- initially bare Mo(100), then modified (added F: 7.6 per nm²), recoil ejection of MoF from the surface, kick along the outward normal to the group MoF as a whole with ligands that it shared with its neighbours, which has 8 Mo-Mo and 1 F-Mo bonds to the surface and whose Mo lies 1.60 Å below the highest atom, 0.79 nm² cell at 0 K: r2SCAN molecular dynamics (remark: not checked against measurements) outward translational energy of desorbed MoF (estimated, 7.767 eV recoil) 0.36 eV, outward translational energy of desorbed MoF (estimated, 10.13 eV recoil) 2.78 eV